SbTeS (P-1) was studied in r²SCAN+rVV10, where its heat of formation equals -0.18 eV per atom. Within r²SCAN+rVV10, Cs₄Ag₂TaSbTe₈ (C2) is found to have a V/N of 40.1 A^3/atom. K₂MgS₂ (Ibam) was studied in r²SCAN+rVV10, where its heat of formation equals -1.52 eV per atom. Within DFT (r2SCAN), Ca3Pb6Sb6H (Cm) (no spin) is found to have a V/N of 31.8 A^3/atom. Sr₈Zn₄Ta₃SbO₂₀F₄ (P1) was studied in hybrid DFT (HSE06), where its theoretical direct gap Eg^dir equals 5.36 eV. Within r²SCAN+rVV10, the (001) face of LiScU₂O₄Cl₈ (C2) is found to have an electron affinity (semilocal DFT) of 6.06 eV and an IE (semilocal DFT) of 8.31 eV. Within DFT (r2SCAN), LaTh₃Ru₄ (P2₁/m) is found to have a heat of formation of -0.44 eV per atom. Within r²SCAN+rVV10, HgCd₂ (P-3m1) is found to have a heat of formation of 0.01 eV per atom. Within r²SCAN+U, MnHf₃Se₇ (P-3) is found to have a V/N of 25.2 A^3/atom. Within r²SCAN+rVV10, La₂TiTe₄Se (Pnma) is found to have a bulk modulus B of 63 GPa. Within DFT (r2SCAN), BiCu7Sc6O14 (R-3) is found to have a D_calc of 5.13 g/cm^3, a formation energy with respect to competing phases of 44 meV/atom and a cohesive energy of 5.67 eV per atom. Within hybrid DFT (HSE06), Ti2SnO5 (Cmcm) is found to have a heat of formation of -2.57 eV per atom.